Computed values

With r2SCAN, we obtain for CaH2P2O7 (C2/c) an electron density of states mass of 0.53 m_e, an effective density of conduction states at 300 K of 9.7e+18 per cm³, a distance to the next conduction band of 1.25 eV, a hole mass of 5.5 m_e, a hole density of states mass of 11 m_e and an effective density of valence states at 300 K of 8.7e+20 per cm³.
With r2SCAN, we obtain for Ca2O7Ru2 (Ima2, No. 46) an electron density of states mass of 3.1 m_e, an effective density of conduction states at 300 K of 1.4e+20 per cm³, a distance to the next conduction band of its spin of 0.00 eV, a hole mass of 5.4 m_e, a hole density of states mass of 7.9 m_e and an effective density of valence states at 300 K of 5.6e+20 per cm³.
With r2SCAN+U, we obtain for CoO8Sr4Ta (Cmmm, No. 65) an electron density of states mass of 2.1 m_e, an effective density of conduction states at 300 K of 7.5e+19 per cm³, a distance to the next conduction band of 0.35 eV, a hole mass of 1.9 m_e, a hole density of states mass of 3.2 m_e and an effective density of valence states at 300 K of 1.4e+20 per cm³.
With r2SCAN, we obtain for Be8K6O11 (P-1, No. 2) an electron density of states mass of 0.56 m_e, an effective density of conduction states at 300 K of 1.1e+19 per cm³, a distance to the next conduction band of 1.51 eV, a hole mass of 14 m_e, a hole density of states mass of 12 m_e and an effective density of valence states at 300 K of 1.1e+21 per cm³.